Calculated properties

hexagonal LuAl3C3 (space group No. 194)
functional: r²SCAN
bulk modulus B_0: 173 GPa

orthorhombic carbonyl diazide (space group No. 62)
functional: HSE06
computed direct band gap: 4.94 eV

double perovskite Y2CoMnO6
functional: r²SCAN
formation enthalpy: -2.85 eV/atom

orthorhombic ThFe2SiC (space group No. 63)
functional: r²SCAN
mass per unit volume: 8.57 g cm⁻³
decomposition energy ΔE_d (compound minus competing phases): -34 meV per atom
E_coh: 5.94 eV/atom
D(E_F): 0.14 per eV per atom

AgTe5 (space group P-1)
functional: optB86b-vdW
magnetic moment: 0.00 μ_B/atom

rhombohedral PrMg2Ni9 (space group No. 166), (10-14) surface plane
functional: r²SCAN
E_vac − E_F: 3.92 eV

NiAs-type vanadium phosphide (space group No. 194), (10-10) surface plane
functional: RPBE
RPBE-calculated adsorption energy E_ads for CO: -0.81 eV

orthorhombic Ta2Ir3B5 (space group No. 63)
functional: r²SCAN
mass per unit volume: 15.27 g cm⁻³
decomposition energy ΔE_d (compound minus competing phases): 307 meV per atom
E_coh: 7.11 eV/atom
D(E_F): 0.39 per eV per atom

Rh3B (space group Pnma)
functional: r²SCAN
mass per unit volume: 11.13 g cm⁻³
decomposition energy ΔE_d (compound minus competing phases): 35 meV per atom
E_coh: 5.81 eV/atom
D(E_F): 1.23 per eV per atom

Ti8Nb2Os (space group C2/m)
functional: r²SCAN
bulk modulus B_0: 134 GPa

Cu2MgSnTe4 (space group I-42m)
functional: r2SCAN+rVV10
ΔE for the lowest-energy site swap of two unlike atoms: 0.14 eV

TiWRe2 (space group Fm-3m)
functional: r2SCAN+rVV10
shear modulus G: 163 GPa
tensile modulus: 417 GPa

monoclinic Bi3SbS6 (space group No. 11)
functional: G₀W₀@r2SCAN (with r2SCAN's spin-orbit coupling added)
smallest direct bandgap in single-shot GW (G₀W₀) with spin–orbit effects: 1.40 eV
computed G₀W₀+SOC gap difference E_g(direct) − E_g(fundamental): 0.10 eV

orthorhombic La3Cu4 (space group No. 63)
functional: r²SCAN
computed band gap: 0.00 eV

beta-NaFeO2-type LGSe
functional: r2SCAN+rVV10, averaged at 300 K
⟨m_h*⟩: 0.88 m_0

orthorhombic ruthenium sesquisilicide (space group No. 60), point defect N_i
functional: r²SCAN
binding energy of a single interstitial N atom: -2.23 eV
effective volume of one added nitrogen atom: 9.2 Å3
net spin moment change of the simulation cell after inserting one nitrogen atom: 1 Bohr magnetons